According to r²SCAN+D3(BJ), AsBiSe (C2/m) (P = 2 GPa) (remark: without LO-TO splitting) has a top optical phonon of 220 cm⁻¹. At the r²SCAN level, AsFrN₂ (Fd3̄m) (remark: doubtful; without LO-TO splitting) shows a top optical phonon of 1046 cm⁻¹. According to PBEsol, Ni₂RuV (P4/mmm) (remark: without LO-TO splitting) has a top optical phonon of 276 cm⁻¹. At the PBEsol level, Hg2Zn3Se2Te3 (R3m) (remark: without LO-TO splitting) shows a top optical phonon of 224 cm⁻¹. At the PET-OMat-S (machine-learned potential) level, Mn₄ScTi (F4̄3m) (remark: without LO-TO splitting) shows a top optical phonon of 346 cm⁻¹. According to HSE06, AuCuSi₂Sr (I4̄m2) (+0.8% [001] uniaxial strain) (remark: without LO-TO splitting) has a top optical phonon of 364 cm⁻¹. According to PBEsol, Cu₂HfSe₄Zn (I4̄) (remark: without LO-TO splitting) has a top optical phonon of 236 cm⁻¹. At the PBEsol level, CaYLiS3 (C2/m) (remark: without LO-TO splitting) shows a top optical phonon of 416 cm⁻¹.